Relaxed structures from a DFT study of these cases:
- a regular Si-Si bond with added H and F near the interface of Si4O5N2 on Si(001)
- a regular Si-Si bond near the interface of Si4O5N2 on Si(001)

They can include metastable forms and reference structures, such as a clean host or a free molecule. Learned potentials proposed many of the starting structures, and made any amorphous part.

A periodic cell (FH7N22O54Si154, charge +2), relaxed in r2SCAN:
238
Lattice="11.5491 0 0 0 11.5491 0 -0.5436 -0.5228 28.8671" pbc="T T T"
O 10.917 7.305 0.178
O 3.307 11.332 0.322
O 0.396 11.355 0.3
Si 10.303 11.424 0.495
Si 2.204 3.558 0.649
Si 9.301 3.853 0.583
O 5.154 6.028 0.592
Si 4.947 11.255 0.627
Si 4.571 7.536 0.654
Si 5.213 3.288 0.831
Si 9.469 7.451 1.01
Si 2.269 7.594 1.004
Si 1.847 11.356 1.114
Si 9.556 1.792 1.808
O 5.538 8.071 1.854
Si 5.471 5.243 2.036
Si 1.783 5.531 2.004
Si 9.543 9.588 1.952
Si 5.484 1.458 2.137
Si 1.833 1.831 2.227
Si 9.366 5.524 2.237
Si 5.524 9.666 2.287
Si 1.812 9.426 2.37
Si 7.579 1.726 3.257
Si 11.347 1.865 3.402
Si 7.378 5.618 3.417
Si 11.399 5.566 3.414
Si 7.608 9.661 3.38
Si 3.635 5.567 3.49
Si 11.33 9.463 3.501
Si 3.69 1.73 3.624
Si 3.676 9.573 3.736
Si 7.482 3.658 4.72
Si 7.484 7.622 4.695
Si 7.57 -0.059 4.81
Si 11.367 3.712 4.844
Si 11.344 7.504 4.795
Si 11.35 11.454 4.771
Si 3.682 3.696 4.9
Si 3.682 7.517 4.859
Si 3.627 11.455 5.046
Si 9.4 3.714 6.14
Si 9.395 7.538 6.115
Si 1.65 -0.106 6.243
Si 9.463 -0.1 6.18
Si 1.73 3.693 6.22
Si 5.626 3.684 6.196
Si 1.719 7.54 6.17
Si 5.622 7.563 6.167
Si 5.644 11.433 6.211
Si 9.434 1.81 7.543
Si 5.629 5.636 7.534
Si 9.399 5.64 7.521
Si 1.688 9.48 7.517
Si 5.598 9.483 7.534
Si 9.428 9.479 7.487
Si 1.702 1.794 7.595
Si 5.604 1.783 7.571
Si 1.724 5.638 7.561
Si 3.628 9.503 8.848
Si 3.659 1.77 8.897
Si 7.516 1.784 8.912
Si 11.338 1.798 8.931
Si 3.678 5.643 8.895
Si 7.513 5.641 8.929
Si 11.331 5.642 8.905
Si 7.522 9.482 8.883
Si 11.335 9.491 8.882
Si 3.637 -0.154 10.247
Si 3.663 3.691 10.242
Si 3.637 7.605 10.232
Si 7.506 -0.149 10.253
Si 11.337 -0.146 10.272
Si 7.501 3.7 10.26
Si 11.343 3.71 10.273
Si 7.511 7.581 10.273
Si 11.343 7.594 10.254
Si 1.728 -0.141 11.631
Si 5.562 -0.144 11.593
Si 9.411 -0.143 11.631
Si 1.742 3.667 11.606
Si 5.575 3.699 11.612
Si 9.413 3.658 11.607
Si 1.72 7.572 11.627
Si 9.441 7.606 11.628
Si 5.551 7.664 11.596
Si 5.513 5.703 12.849
Si 1.707 5.595 12.935
Si 9.466 5.613 12.858
Si 1.718 1.766 13.027
Si 5.576 1.75 12.965
Si 9.395 1.755 13.015
Si 1.739 9.497 13.016
Si 9.395 9.524 13.035
Si 5.617 9.562 13.05
Si 7.49 5.78 14.048
Si -0.217 5.441 14.279
Si 3.637 5.645 14.295
Si -0.21 9.473 14.347
Si -0.232 1.684 14.381
Si 7.457 1.725 14.377
Si 3.684 1.791 14.353
Si 3.688 9.606 14.403
Si 7.52 9.68 14.503
Si 7.3 3.86 15.287
Si 11.256 7.426 15.47
Si 3.465 7.61 15.601
Si 7.51 7.594 15.557
Si 3.638 3.736 15.702
Si -0.226 -0.221 15.813
Si 3.726 -0.048 15.831
Si 11.174 3.551 15.797
Si 7.605 0.007 16.077
Si 9.006 3.859 16.78
Si 5.593 4.381 16.83
Si 9.408 7.096 16.818
H 4.563 7.539 16.816
H 1.67 1.723 16.949
Si 1.515 7.339 16.868
Si 1.717 0.109 17.049
Si 1.691 3.43 16.987
Si 5.988 6.688 17.032
Si 5.573 -0.036 17.34
N 9.237 5.431 17.428
Si 9.665 -0.033 17.511
F 1.711 5.837 17.464
O 8.279 2.749 17.805
O 1.293 8.294 18.146
O 5.336 10.099 18.201
O 6.012 3.926 18.373
N 9.759 7.625 18.441
N 5.645 1.332 18.468
O 9.469 10.227 18.474
O 10.255 1.123 18.552
O 2.021 3.527 18.559
O 6.419 6.886 18.56
Si 6.891 2.58 18.655
Si 9.69 5.988 18.973
O 11.118 5.403 19.445
Si 1.843 -0.015 19.451
Si 9.392 8.939 19.458
N 3.56 -0.096 19.624
O 3.396 8.681 19.563
Si 4.424 9.943 19.568
Si 1.775 8.481 19.694
Si 4.55 1.313 19.852
N 1.029 1.482 20.019
Si 7.191 7.046 19.996
Si 10.841 1.331 20.079
O 7.402 2.319 20.149
Si 1.937 3.006 20.109
N 7.81 8.662 20.059
N 8.509 5.899 20.174
N 1.19 10.066 20.151
O 1.321 7.125 20.532
N 3.493 2.506 20.638
O 7.567 -0.301 20.821
Si 0.443 5.711 20.787
O 10.395 9.036 20.777
O 5.417 9.705 20.812
O 10.548 0.007 20.942
O 10.136 2.529 20.908
O 1.357 4.324 20.937
H 6.13 6.836 20.977
Si 7.019 9.751 21.108
Si 7.064 1.179 21.283
Si -0.13 10.234 21.254
N 5.383 1.14 21.387
Si 9.049 5.649 21.789
N 10.789 5.883 22.033
H 2.936 0.489 22.129
Si 3.902 1.59 22.141
Si 9.269 2.682 22.306
O 8.641 4.165 22.276
O 8.017 1.654 22.491
O 8.117 6.737 22.544
O 7.312 9.289 22.637
O 0.495 10.425 22.734
O 5.656 7.431 23.378
Si 7.239 7.828 23.352
O 10.224 2.437 23.567
O 3.963 2.05 23.692
Si 10.996 6.18 23.737
H 1.224 4.677 23.795
O 10.836 7.764 24.073
Si 1.012 10.918 24.23
H 7.093 4.376 24.343
N 0.886 5.469 24.327
O 3.239 8.1 24.345
O 2.528 -0.058 24.392
O 9.656 5.559 24.436
O 0.086 0.59 24.716
Si 4.716 7.513 24.701
N 7.857 7.753 24.939
Si 3.592 1.039 24.963
Si 10.49 1.689 24.979
N 7.124 4.958 25.168
N 0.892 9.497 25.157
Si 8.401 6.085 25.331
O 4.928 0.27 25.444
O 4.611 6.024 25.372
Si 10.917 8.768 25.358
O 9.803 9.932 25.423
O 9.197 0.934 25.59
Si 2.215 8.514 25.559
N 5.393 8.617 25.833
O 10.953 2.834 26.001
Si 1.369 5.561 25.989
N 7.282 10.553 26.03
Si 7.072 8.833 26.055
O 3.033 1.953 26.168
Si 5.744 5.144 26.168
O 1.823 7.091 26.228
Si 8.906 11.026 26.239
O 2.495 4.479 26.407
Si 5.949 -0.08 26.674
O 10.88 7.925 26.729
O 2.979 9.395 26.663
N 5.111 3.671 26.797
Si 3.417 3.296 27.032
N 0.025 5.274 27.032
N 8.886 6.149 26.953
Si 4.47 9.105 27.184
O 6.509 1.299 27.316
Si -0.385 3.64 27.377
O 6.303 6.037 27.416
Si 10.47 6.522 27.442
O 7.472 8.38 27.567
O 9.236 11.028 27.829
Si 6.099 2.758 27.931
N 5.117 10.539 27.897
Si 7.636 6.791 27.954
O 0.747 2.828 28.183
O 4.386 7.891 28.229
O 9.932 3.636 28.391
O 7.46 3.455 28.458
H 1.207 7.331 28.52
N 3.206 2.996 28.744

A periodic cell (FH7N22O54Si154, charge +2), relaxed in r2SCAN:
238
Lattice="11.5491 0 0 0 11.5491 0 -0.5436 -0.5228 28.8671" pbc="T T T"
O 10.913 7.294 0.168
O 0.396 11.351 0.323
O 3.31 11.331 0.351
Si 10.298 11.424 0.485
Si 2.201 3.55 0.633
Si 9.296 3.85 0.57
O 5.156 6.02 0.602
Si 4.583 7.534 0.649
Si 4.957 11.258 0.615
Si 5.207 3.278 0.809
Si 9.464 7.446 0.991
Si 2.278 7.587 1
Si 1.847 11.352 1.124
Si 9.557 1.792 1.818
O 5.558 8.075 1.844
Si 5.476 5.231 2.039
Si 1.792 5.525 2.018
Si 9.541 9.579 1.958
Si 5.497 1.462 2.144
Si 1.833 1.836 2.244
Si 9.372 5.523 2.235
Si 5.534 9.66 2.3
Si 1.815 9.408 2.384
Si 7.589 1.722 3.269
Si 11.349 1.863 3.41
Si 7.389 5.605 3.42
Si 11.403 5.556 3.415
Si 7.617 9.659 3.397
Si 3.644 5.549 3.495
Si 11.329 9.466 3.505
Si 3.7 1.722 3.623
Si 3.678 9.563 3.742
Si 7.498 3.655 4.739
Si 7.498 7.613 4.705
Si 7.585 -0.062 4.829
Si 11.361 7.499 4.803
Si 11.363 11.449 4.792
Si 3.695 3.685 4.918
Si 11.377 3.71 4.861
Si 3.7 7.501 4.873
Si 3.644 11.443 5.058
Si 9.41 7.537 6.122
Si 9.475 -0.098 6.199
Si 1.744 3.686 6.232
Si 5.641 3.677 6.208
Si 9.417 3.708 6.159
Si 1.735 7.537 6.178
Si 5.64 7.557 6.177
Si 5.66 11.434 6.227
Si 1.666 -0.107 6.257
Si 5.642 5.63 7.546
Si 9.426 5.637 7.53
Si 1.718 9.473 7.533
Si 5.618 9.481 7.545
Si 9.451 9.477 7.499
Si 1.725 1.79 7.614
Si 5.621 1.783 7.593
Si 9.458 1.809 7.569
Si 1.745 5.631 7.572
Si 3.679 1.768 8.92
Si 7.536 1.785 8.931
Si 3.697 5.643 8.909
Si 7.537 5.638 8.93
Si 11.356 5.645 8.917
Si 3.656 9.498 8.867
Si 7.543 9.482 8.891
Si 11.358 9.49 8.893
Si 11.364 1.793 8.955
Si -0.168 -0.153 10.29
Si 3.666 -0.158 10.268
Si 7.53 -0.149 10.265
Si -0.169 3.714 10.287
Si 3.683 3.695 10.259
Si 7.527 3.707 10.274
Si -0.167 7.593 10.264
Si 3.66 7.599 10.251
Si 7.529 7.576 10.266
Si 5.592 -0.158 11.617
Si 9.443 -0.146 11.631
Si 1.77 3.686 11.637
Si 5.599 3.708 11.628
Si 9.448 3.663 11.62
Si 9.461 7.605 11.614
Si 5.586 7.653 11.607
Si 1.766 -0.158 11.665
Si 1.749 7.582 11.657
Si 9.502 5.629 12.86
Si 5.506 5.704 12.876
Si 1.76 1.767 13.029
Si 5.603 1.753 12.967
Si 9.442 1.751 13.018
Si 1.755 5.616 12.969
Si 9.421 9.514 13.017
Si 1.81 9.49 13.071
Si 5.638 9.539 13.065
Si 7.516 5.784 14.042
Si -0.188 5.488 14.3
Si -0.197 9.493 14.336
Si -0.186 1.713 14.394
Si 7.495 1.728 14.376
Si 3.719 1.826 14.369
Si 3.655 5.718 14.37
Si 3.756 9.536 14.485
Si 7.557 9.634 14.502
Si 7.323 3.867 15.277
Si -0.185 7.478 15.496
Si 7.514 7.557 15.58
Si 3.657 3.766 15.703
Si -0.174 -0.202 15.79
Si 3.751 -0.033 15.795
Si -0.294 3.59 15.788
Si 3.771 7.595 15.865
Si 7.625 -0.012 16.052
Si 9.059 3.857 16.755
Si 5.628 4.445 16.812
Si 9.465 7.094 16.79
Si 1.658 7.313 16.901
H 1.746 1.772 16.959
Si 1.746 3.274 16.996
Si 5.776 6.81 16.962
H 1.953 9.635 16.953
Si 1.787 11.126 17.021
Si 5.579 -0.032 17.316
F 1.748 5.734 17.256
N 9.306 5.427 17.399
Si 9.696 -0.04 17.477
O 8.3 2.757 17.772
O 5.35 10.103 18.181
O 6.052 3.951 18.348
O 1.243 7.951 18.323
N 5.657 1.34 18.443
N 9.765 7.627 18.416
O 9.498 10.222 18.443
O 10.246 1.122 18.524
O 6.306 6.97 18.502
Si 6.907 2.592 18.622
O 2.024 3.595 18.573
Si 9.716 5.997 18.953
Si 1.85 -0.08 19.386
Si 9.397 8.935 19.428
O 11.143 5.437 19.461
Si 4.429 9.924 19.541
N 3.571 -0.114 19.606
O 3.406 8.656 19.552
Si 4.553 1.3 19.821
Si 1.8 8.391 19.771
N 1.051 1.442 19.945
Si 7.152 7.052 19.893
Si 10.87 1.309 20.036
N 7.809 8.657 20.011
O 7.423 2.309 20.116
Si 1.939 2.986 20.075
N 8.493 5.907 20.122
N 1.215 10.002 20.163
N 3.494 2.485 20.623
O 1.377 7.081 20.715
O 7.577 -0.318 20.795
Si 0.458 5.679 20.819
O 10.381 9.022 20.765
O 5.421 9.69 20.792
O 10.575 -0.013 20.905
O 10.171 2.504 20.886
H 6.147 6.826 20.931
O 1.331 4.265 20.968
Si 7.023 9.733 21.067
Si 7.076 1.166 21.243
Si -0.121 10.205 21.226
N 5.397 1.132 21.361
Si 9.024 5.63 21.733
N 10.759 5.853 22.032
H 2.959 0.455 22.12
Si 3.91 1.57 22.108
O 8.635 4.141 22.228
Si 9.279 2.663 22.261
O 8.035 1.629 22.456
O 8.104 6.682 22.557
O 7.319 9.26 22.601
O 0.469 10.404 22.73
Si 7.234 7.806 23.316
O 5.645 7.422 23.369
O 10.214 2.436 23.552
O 3.963 2.03 23.671
H 1.28 4.733 23.744
Si 10.97 6.154 23.719
O 10.809 7.74 24.075
Si 0.996 10.902 24.206
H 7.075 4.378 24.332
N 0.869 5.458 24.319
O 3.228 8.096 24.346
O 2.514 -0.077 24.39
O 9.657 5.528 24.463
O 0.075 0.575 24.711
Si 4.708 7.511 24.685
Si 3.582 1.026 24.932
N 7.842 7.742 24.921
Si 10.483 1.681 24.95
N 7.114 4.946 25.168
N 0.879 9.484 25.151
Si 8.391 6.078 25.314
Si 10.907 8.752 25.344
O 4.915 0.257 25.44
O 4.599 6.026 25.374
O 9.791 9.917 25.425
O 9.192 0.93 25.584
Si 2.2 8.505 25.555
N 5.384 8.615 25.824
O 10.95 2.814 25.993
Si 1.356 5.554 25.97
Si 7.067 8.826 26.032
N 7.278 10.548 26.028
O 3.032 1.941 26.151
Si 5.735 5.145 26.158
O 1.818 7.08 26.234
Si 8.904 11.022 26.224
O 2.482 4.471 26.408
Si 5.944 -0.086 26.656
O 10.873 7.92 26.728
O 2.964 9.381 26.672
N 5.102 3.669 26.791
N 8.871 6.144 26.947
Si 3.409 3.284 27.004
N 0.015 5.266 27.024
Si 4.462 9.099 27.17
O 6.503 1.292 27.31
Si -0.397 3.632 27.355
O 6.289 6.026 27.421
Si 10.458 6.514 27.425
O 7.458 8.378 27.555
O 9.239 11.029 27.824
Si 6.092 2.752 27.909
Si 7.623 6.79 27.937
N 5.109 10.536 27.892
O 0.729 2.825 28.186
O 4.389 7.895 28.232
O 9.921 3.623 28.377
O 7.444 3.446 28.468
H 1.205 7.324 28.52
N 3.199 2.981 28.733

A periodic cell (FH7N22O54Si154, charge +1, net moment 1 μB), relaxed in r2SCAN:
238
Lattice="11.5491 0 0 0 11.5491 0 -0.5436 -0.5228 28.8671" pbc="T T T"
O 10.907 7.295 0.166
O 3.305 11.329 0.335
O 0.393 11.351 0.308
Si 10.296 11.422 0.487
Si 2.196 3.553 0.637
Si 9.293 3.848 0.573
O 5.151 6.022 0.595
Si 4.574 7.534 0.649
Si 4.949 11.255 0.618
Si 5.202 3.282 0.816
Si 9.46 7.447 0.996
Si 2.271 7.589 1.002
Si 1.843 11.353 1.118
Si 9.555 1.791 1.812
O 5.551 8.074 1.841
Si 5.47 5.234 2.037
Si 1.786 5.526 2.011
Si 9.541 9.581 1.954
Si 5.489 1.46 2.137
Si 1.83 1.833 2.234
Si 9.367 5.522 2.232
Si 5.529 9.662 2.292
Si 1.812 9.416 2.378
Si 7.583 1.723 3.264
Si 11.347 1.862 3.406
Si 7.383 5.608 3.418
Si 11.398 5.559 3.414
Si 7.612 9.659 3.39
Si 3.639 5.555 3.493
Si 11.328 9.464 3.504
Si 3.694 1.724 3.622
Si 3.678 9.567 3.739
Si 7.492 3.655 4.733
Si 7.493 7.615 4.701
Si 7.579 -0.062 4.821
Si 11.354 7.5 4.8
Si 11.357 11.451 4.784
Si 3.69 3.688 4.91
Si 11.373 3.71 4.854
Si 3.693 7.507 4.868
Si 3.638 11.448 5.053
Si 9.405 7.536 6.122
Si 9.471 -0.099 6.194
Si 1.739 3.688 6.229
Si 5.635 3.679 6.205
Si 9.412 3.708 6.154
Si 1.73 7.538 6.176
Si 5.634 7.559 6.175
Si 5.654 11.434 6.222
Si 1.661 -0.107 6.252
Si 5.639 5.631 7.543
Si 9.419 5.636 7.529
Si 1.709 9.476 7.529
Si 5.612 9.482 7.542
Si 9.445 9.477 7.497
Si 1.719 1.791 7.609
Si 5.617 1.783 7.587
Si 9.452 1.808 7.564
Si 1.74 5.633 7.57
Si 3.673 1.769 8.916
Si 7.531 1.785 8.929
Si 3.692 5.644 8.908
Si 7.531 5.636 8.931
Si 11.351 5.643 8.917
Si 3.647 9.5 8.863
Si 7.537 9.482 8.89
Si 11.353 9.49 8.893
Si 11.359 1.794 8.953
Si 3.654 7.602 10.249
Si -0.176 -0.152 10.291
Si 3.66 -0.158 10.265
Si 7.523 -0.15 10.264
Si -0.176 3.713 10.289
Si 3.679 3.694 10.258
Si 7.522 3.705 10.276
Si -0.175 7.595 10.266
Si 7.524 7.576 10.268
Si 5.585 -0.157 11.614
Si 9.435 -0.146 11.633
Si 1.766 3.686 11.636
Si 5.593 3.707 11.628
Si 9.442 3.664 11.622
Si 9.455 7.603 11.616
Si 5.578 7.653 11.605
Si 1.762 -0.157 11.664
Si 1.743 7.581 11.655
Si 9.495 5.628 12.866
Si 5.504 5.705 12.877
Si 1.754 1.77 13.031
Si 5.597 1.75 12.968
Si 9.435 1.751 13.021
Si 1.749 5.615 12.972
Si 9.415 9.513 13.021
Si 1.802 9.49 13.071
Si 5.631 9.54 13.065
Si 7.509 5.785 14.041
Si -0.194 5.485 14.3
Si -0.201 9.491 14.335
Si -0.192 1.713 14.393
Si 7.487 1.731 14.375
Si 3.714 1.827 14.367
Si 3.651 5.717 14.367
Si 3.75 9.534 14.482
Si 7.549 9.633 14.501
Si 7.321 3.869 15.28
Si -0.192 7.476 15.499
Si 7.508 7.556 15.585
Si 3.652 3.767 15.706
Si -0.181 -0.203 15.79
Si 3.747 -0.033 15.793
Si 11.247 3.588 15.793
Si 3.765 7.594 15.866
Si 7.62 -0.011 16.051
Si 9.054 3.858 16.75
Si 5.622 4.445 16.811
Si 9.459 7.096 16.785
Si 1.654 7.312 16.897
H 1.743 1.775 16.962
Si 1.741 3.278 16.992
Si 5.769 6.808 16.958
H 1.947 9.639 16.962
Si 1.783 11.13 17.017
Si 5.575 -0.032 17.311
F 1.742 5.736 17.264
N 9.3 5.428 17.401
Si 9.688 -0.039 17.471
O 8.297 2.759 17.776
O 5.346 10.105 18.184
O 1.238 7.952 18.322
N 5.653 1.34 18.444
O 6.045 3.951 18.351
N 9.76 7.628 18.417
O 9.492 10.226 18.447
O 10.241 1.12 18.524
O 6.295 6.971 18.505
Si 6.902 2.594 18.619
O 2.018 3.596 18.574
Si 9.712 5.998 18.948
Si 1.845 -0.079 19.378
Si 9.392 8.936 19.425
O 11.137 5.437 19.463
Si 4.424 9.926 19.54
N 3.565 -0.113 19.609
O 3.401 8.658 19.556
Si 4.549 1.301 19.818
Si 1.794 8.392 19.767
N 1.046 1.443 19.947
Si 7.148 7.052 19.889
Si 10.864 1.309 20.032
N 7.804 8.657 20.011
O 7.416 2.311 20.116
Si 1.933 2.987 20.072
N 8.49 5.908 20.121
N 1.209 10.004 20.161
N 3.489 2.486 20.623
O 1.372 7.083 20.716
O 7.571 -0.318 20.797
Si 0.454 5.681 20.818
O 10.374 9.025 20.766
O 5.415 9.691 20.794
O 10.57 -0.01 20.908
O 10.166 2.504 20.885
H 6.148 6.826 20.932
O 1.328 4.266 20.97
Si 7.018 9.733 21.065
Si 7.07 1.167 21.241
Si -0.126 10.207 21.223
N 5.391 1.133 21.361
Si 9.02 5.632 21.731
N 10.755 5.854 22.032
H 2.953 0.455 22.119
Si 3.904 1.57 22.105
O 8.633 4.142 22.227
Si 9.275 2.663 22.259
O 8.028 1.631 22.455
O 8.1 6.682 22.557
O 7.314 9.26 22.6
O 0.466 10.406 22.728
Si 7.23 7.806 23.315
O 5.64 7.422 23.368
O 10.208 2.434 23.551
O 3.957 2.031 23.668
H 1.272 4.733 23.743
Si 10.964 6.156 23.719
O 10.804 7.742 24.072
Si 0.992 10.903 24.205
H 7.074 4.377 24.332
N 0.864 5.459 24.317
O 3.224 8.093 24.342
O 2.509 -0.074 24.389
O 9.652 5.529 24.463
O 0.071 0.576 24.71
Si 4.704 7.51 24.685
Si 3.579 1.029 24.933
N 7.837 7.743 24.919
Si 10.477 1.681 24.952
N 0.875 9.484 25.148
N 7.11 4.947 25.166
Si 8.387 6.08 25.315
Si 10.902 8.753 25.343
O 4.911 0.259 25.436
O 4.597 6.025 25.372
O 9.787 9.918 25.424
O 9.187 0.928 25.582
Si 2.197 8.505 25.552
N 5.379 8.616 25.822
O 10.944 2.816 25.991
Si 1.352 5.553 25.97
Si 7.061 8.827 26.031
N 7.272 10.549 26.025
O 3.028 1.944 26.149
Si 5.732 5.144 26.16
O 1.814 7.08 26.229
Si 8.898 11.021 26.227
O 2.479 4.472 26.402
Si 5.937 -0.086 26.657
O 10.87 7.919 26.725
O 2.962 9.382 26.665
N 5.099 3.669 26.79
N 8.868 6.147 26.945
Si 3.405 3.287 27.009
N 0.01 5.266 27.02
Si 4.458 9.099 27.171
O 6.495 1.293 27.307
Si -0.4 3.631 27.358
O 6.288 6.029 27.416
Si 10.455 6.514 27.426
O 7.454 8.378 27.552
O 9.232 11.027 27.823
Si 6.087 2.753 27.916
Si 7.621 6.791 27.941
N 5.105 10.535 27.889
O 0.73 2.826 28.181
O 4.382 7.891 28.226
O 9.917 3.625 28.375
O 7.444 3.445 28.462
H 1.203 7.324 28.52
N 3.195 2.985 28.732

A periodic cell (FH7N22O54Si154, charge +1, net moment 1 μB), relaxed in r2SCAN:
238
Lattice="11.5491 0 0 0 11.5491 0 -0.5436 -0.5228 28.8671" pbc="T T T"
O 10.912 7.294 0.167
O 3.306 11.333 0.338
O 0.396 11.356 0.312
Si 10.3 11.423 0.495
Si 9.296 3.846 0.559
O 5.148 6.024 0.594
Si 4.577 7.538 0.648
Si 4.951 11.259 0.618
Si 2.195 3.558 0.651
Si 5.195 3.28 0.818
Si 9.466 7.451 0.998
Si 2.275 7.592 1.005
Si 1.846 11.358 1.122
Si 9.56 1.794 1.812
O 5.558 8.077 1.836
Si 5.473 5.235 2.034
Si 1.794 5.531 2.022
Si 9.548 9.582 1.96
Si 5.492 1.461 2.14
Si 1.836 1.835 2.244
Si 9.38 5.519 2.224
Si 5.536 9.664 2.289
Si 1.817 9.419 2.38
Si 7.588 1.725 3.265
Si 11.351 1.865 3.411
Si 7.393 5.606 3.411
Si 11.405 5.562 3.419
Si 7.617 9.66 3.391
Si 3.649 5.559 3.499
Si 11.335 9.466 3.508
Si 3.701 1.726 3.628
Si 3.685 9.57 3.737
Si 7.499 3.657 4.734
Si 7.501 7.614 4.698
Si 7.586 -0.06 4.822
Si 11.361 7.504 4.804
Si 11.364 11.453 4.787
Si 3.699 3.691 4.915
Si 11.38 3.713 4.858
Si 3.7 7.512 4.87
Si 3.646 11.448 5.056
Si 9.411 7.541 6.124
Si 5.663 -0.113 6.224
Si 9.478 -0.097 6.194
Si 1.747 3.691 6.232
Si 5.644 3.682 6.208
Si 9.418 3.712 6.157
Si 1.738 7.542 6.179
Si 5.643 7.563 6.174
Si 1.669 -0.105 6.254
Si 5.646 5.637 7.544
Si 9.425 5.641 7.531
Si 1.716 9.48 7.532
Si 5.621 9.485 7.544
Si 9.452 9.482 7.501
Si 1.728 1.792 7.61
Si 5.627 1.784 7.589
Si 9.461 1.808 7.564
Si 1.748 5.638 7.572
Si 3.683 1.769 8.918
Si 7.542 1.786 8.929
Si 3.701 5.648 8.909
Si 7.537 5.649 8.932
Si 11.357 5.647 8.918
Si 3.656 9.503 8.866
Si 7.544 9.491 8.895
Si 11.36 9.493 8.896
Si 11.367 1.793 8.953
Si -0.168 -0.15 10.297
Si 3.666 -0.156 10.271
Si 7.528 -0.144 10.275
Si -0.169 3.713 10.285
Si 3.688 3.696 10.255
Si 7.531 3.711 10.264
Si -0.166 7.597 10.268
Si 3.664 7.606 10.252
Si 7.536 7.588 10.274
Si 5.587 -0.145 11.628
Si 9.444 -0.135 11.64
Si 1.774 3.678 11.63
Si 5.608 3.708 11.616
Si 9.445 3.678 11.612
Si 9.469 7.62 11.626
Si 5.588 7.669 11.608
Si 1.769 -0.159 11.673
Si 1.752 7.579 11.656
Si 9.511 5.638 12.863
Si 5.538 5.706 12.853
Si 1.753 1.769 13.039
Si 5.59 1.77 12.98
Si 9.426 1.772 13.013
Si 1.764 5.605 12.963
Si 9.432 9.53 13.038
Si 1.809 9.482 13.077
Si 5.634 9.551 13.081
Si 7.528 5.781 14.042
Si -0.177 5.462 14.293
Si 3.69 5.669 14.324
Si -0.209 1.713 14.383
Si 7.488 1.729 14.378
Si 3.706 1.808 14.388
Si -0.183 9.481 14.36
Si 3.748 9.5 14.499
Si 7.559 9.635 14.509
Si 7.336 3.864 15.283
Si -0.171 7.437 15.507
Si 7.534 7.552 15.586
Si 3.656 3.762 15.714
Si -0.189 -0.179 15.791
Si 3.728 -0.059 15.808
Si -0.296 3.569 15.8
Si 3.809 7.5 15.829
Si 7.616 -0.014 16.06
Si 9.062 3.856 16.762
Si 5.635 4.436 16.804
Si 9.479 7.086 16.793
Si 1.7 7.764 16.845
F 1.783 9.404 16.879
Si 1.736 0.274 17.013
H 1.707 1.776 17.007
Si 1.709 4.054 17.022
Si 5.803 6.79 16.956
H 1.619 5.555 17.078
Si 5.566 -0.043 17.315
N 9.318 5.423 17.418
Si 9.686 -0.033 17.483
O 8.299 2.753 17.783
O 5.339 10.096 18.193
O 6.043 3.942 18.348
N 5.648 1.33 18.444
O 1.384 7.555 18.418
N 9.785 7.63 18.42
O 9.492 10.224 18.448
O 10.242 1.117 18.544
O 6.302 6.963 18.508
Si 6.899 2.585 18.621
O 2.001 3.606 18.567
Si 9.729 6.002 18.963
Si 1.836 -0.066 19.355
Si 9.393 8.934 19.425
O 11.152 5.443 19.489
N 3.553 -0.126 19.616
O 3.411 8.642 19.581
Si 4.42 9.92 19.553
Si 4.538 1.294 19.813
Si 1.814 8.318 19.782
Si 7.152 7.051 19.893
N 1.038 1.454 19.991
N 7.804 8.657 20.008
N 1.181 9.961 20.045
Si 10.861 1.305 20.057
O 7.405 2.306 20.121
Si 1.923 2.995 20.069
N 8.498 5.914 20.126
N 3.486 2.491 20.604
O 7.569 -0.316 20.801
O 1.357 7.099 20.835
O 10.371 9.007 20.769
O 5.417 9.691 20.803
O 10.586 -0.032 20.913
O 10.141 2.489 20.906
Si 0.453 5.683 20.859
H 6.151 6.824 20.935
O 1.332 4.27 20.986
Si 7.02 9.732 21.067
Si 7.054 1.164 21.245
Si -0.103 10.178 21.182
N 5.375 1.126 21.359
Si 9.008 5.626 21.74
H 2.926 0.478 22.113
Si 3.89 1.581 22.097
N 10.738 5.834 22.052
O 8.6 4.14 22.228
Si 9.245 2.663 22.273
O 8.001 1.629 22.469
O 8.094 6.68 22.565
O 7.318 9.259 22.602
O 0.549 10.363 22.667
Si 7.227 7.807 23.32
O 5.637 7.424 23.37
O 10.174 2.457 23.569
O 3.949 2.037 23.662
Si 10.952 6.148 23.732
H 1.248 4.714 23.753
O 10.791 7.735 24.079
Si 1.006 10.885 24.161
H 7.066 4.379 24.343
N 0.857 5.455 24.321
O 3.222 8.095 24.341
O 2.513 -0.075 24.385
O 9.641 5.522 24.478
O 0.051 0.551 24.618
Si 4.702 7.514 24.688
Si 3.577 1.032 24.927
Si 10.491 1.671 24.94
N 7.831 7.745 24.926
N 0.872 9.482 25.128
N 7.101 4.95 25.177
Si 8.377 6.082 25.325
Si 10.9 8.751 25.343
O 4.913 0.268 25.432
O 4.592 6.032 25.381
O 9.785 9.915 25.431
Si 2.192 8.503 25.546
O 9.211 0.929 25.605
N 5.375 8.624 25.822
O 11.015 2.783 25.979
Si 1.347 5.551 25.971
Si 7.057 8.833 26.035
N 7.273 10.556 26.027
O 3.026 1.945 26.146
Si 5.725 5.149 26.169
O 1.808 7.079 26.225
Si 8.901 11.02 26.237
O 2.472 4.47 26.407
Si 5.937 -0.078 26.655
O 10.875 7.917 26.727
O 2.952 9.383 26.662
N 5.092 3.674 26.797
Si 3.4 3.285 27.012
N 0.002 5.258 27.018
N 8.862 6.155 26.953
Si 4.45 9.107 27.169
O 6.497 1.3 27.307
Si -0.397 3.617 27.345
O 6.284 6.036 27.424
Si 10.453 6.513 27.427
O 7.447 8.386 27.557
O 9.229 11.017 27.834
Si 6.078 2.755 27.921
Si 7.617 6.8 27.948
N 5.099 10.543 27.885
O 0.713 2.831 28.211
O 4.376 7.898 28.225
O 9.881 3.589 28.312
O 7.421 3.456 28.487
H 1.204 7.32 28.522
N 3.188 2.984 28.735
